Simulation summary

With PET-OMat-S (machine-learned potential), we obtain for the (100) facet of Z phase (TaCrN) (4.5 Å film) a surface energy of 2.8 J/m2.